DFT results

| formula | case | theory | remark | result |
|---|---|---|---|---|
| amorphous InGaZnO4 | O atom (bonded to 2 Ga and 1 Zn; 2.18 Å from the defect) at interstitial H (charge +1; as a hydroxyl; nearest metals Ga at 2.5 Å, In at 2.6 Å, In at 2.8 Å, Zn at 2.8 Å and Ga at 2.8 Å) | DFT-r2SCAN | such values missed their lab check; a learned potential made the glass | ¹⁷O NMR quadrupolar coupling parameter C_Q -3.11 MHz; EFG asymmetry parameter η 0.54 |
| a-InGaZnO (In:Ga:Zn = 3:1:1) | O atom (bonded to 2 In and 1 Zn; to 3 In and 1 Zn without the defect; 3.28 Å from the defect) at an O vacancy (charge 0; the missing O was bonded to 3 In and 1 Ga; nearest metals Ga at 1.6 Å, In at 1.8 Å, In at 2.4 Å, In at 2.7 Å and In at 3.4 Å) | HSE06 on r2SCAN geometries | such values missed their lab check; a learned potential made the glass | ¹⁷O NMR quadrupolar coupling parameter C_Q 3.47 MHz |